Computed values

- Ti$_{4}$NbAl$_{3}$ (P4/mmm, #123): r2SCAN meta-GGA absorption of a small sphere in water (400 to 700 nm) 12 μm²/μm³, absorption of a small sphere in water (700 to 1350 nm) 3.5 μm²/μm³
- RbKCdSn (Amm2, #38): HSE06 hybrid DFT calculated band gap 0.37 eV
- Mn$_{3}$Si (trimanganese silicide) (Pm$\bar{3}$n, #223): r2SCAN meta-GGA magnetic moment 0.00 μB per atom
- Cs$_{2}$YbIBrCl$_{2}$ (I4mm, #107): r2SCAN+rVV10 mean Bader basin volume (Cs) 39.1 Å³, mean Bader basin volume (Yb) 16.3 Å³, mean Bader basin volume (I) 56.3 Å³, mean Bader basin volume (Br) 46.7 Å³, mean Bader basin volume (Cl) 31.6 Å³
- Mn$_{2}$FeAs$_{2}$ (Ibam, #72): r2SCAN meta-GGA field gradient Vzz (Mn) 2.13 ×10²¹ V/m², field gradient's asymmetry (Mn) 0.01, quadrupole coupling size (Mn) 17.0 MHz, highest NQR line (Mn) 5.11 MHz, field gradient Vzz (Fe) -6.07 ×10²¹ V/m², field gradient's asymmetry (Fe) 0.51
- 9R metallic lithium (R$\bar{3}$m, #166): r2SCAN meta-GGA formation energy 0.00 eV per atom
- half-Heusler HoPtBi: r2SCAN meta-GGA states at the Fermi level 0.015 per eV per atom
- Cs$_{2}$HgS$_{2}$ (Pbam, #55): r2SCAN+rVV10 quadrupole coupling size (S) 26.6 MHz, highest NQR line (S) 13.3 MHz
- Sr$_{2}$PtCuIn$_{4}$ (Amm2, #38): r2SCAN meta-GGA interband ε2 (3 eV) 12, interband ε2 (5 eV) 4.2
- Sc6Co5Ir (Cmmm): r2SCAN meta-GGA magnetic moment 0.00 μB per atom
- Na2Ca3NpS6 (C2/m): r2SCAN meta-GGA distance to the next valence band of its spin 0.01 eV
- V$_{2}$O$_{3}$ (vanadium trioxide) (P1, #1): r2SCAN+U bulk over shear modulus 2.27, longitudinal sound speed 7.37 km/s, transverse sound speed 3.89 km/s, mean sound speed 4.35 km/s, Debye temperature 593 K, minimum lattice thermal conductivity 1.8 W/(m K); vs lab value: V2O3 (phase not stated): Debye temperature 643 K (150 to 273 K, from elastic constants); V2O3 (α-Al2O3 type (trigonal), R-3c): longitudinal speed of sound 7.517 km/s (single crystal, 273 K, Hill average, ultrasonic pulse), transverse speed of sound 4.058 km/s (single crystal, 273 K, Hill average, ultrasonic pulse)
- Y8AsTe4Se3 (R-3m): r2SCAN+rVV10 nearest neighbours (Y–As) 2.81 Å, nearest neighbours (Y–Se) 2.84 Å, nearest neighbours (Y–Te) 3.11 Å
- SrCaLa$_{2}$Co (P4/mmm, #123): r2SCAN meta-GGA plasma frequency 2.44 eV, rms Fermi velocity 3.34 ×10⁵ m/s, resistivity times mean free path 29.5 ×10⁻¹⁶ Ω m², lowest plasma frequency 2.26 eV, highest plasma frequency 2.53 eV, resistivity times mean free path along best axis 28.0 ×10⁻¹⁶ Ω m²
- Sr$_{2}$Ni$_{2}$Au (Immm, #71): r2SCAN meta-GGA resistivity times mean free path along worst axis 29.7 ×10⁻¹⁶ Ω m², spin polarisation of current 8 %
- Cs2Al2Si3O10 (Fdd2): r2SCAN meta-GGA electrons per atom (filled shells, O 2p) 5.2, band centre from the valence band top (filled shells, O 2p) -2.27 eV